Task: estimate the r²SCAN+rVV10 result for BaSrSb2 (Cm).
Answer: density of states at the Fermi level with spin-orbit coupling 0.13 per eV per atom

Task: estimate the r2SCAN result for tetragonal Mg$_{2}$RhPt (P4/mmm).
Answer: density of states at the Fermi level with spin-orbit coupling 0.31 per eV per atom and atomisation energy per atom including spin-orbit effects 4.15 eV per atom